Simulation summary

formula  system  theory  remark  electromechanical coupling coefficient k_t² [%]
hexagonal wurtzite GaN having Ca on 18.8% of its cation sites and compensating vacancies on 6.25% of its N sites  stress-free, one quasi-random Ga39Ca9N45 cell  r2SCAN+rVV10  not checked against measurements  4.6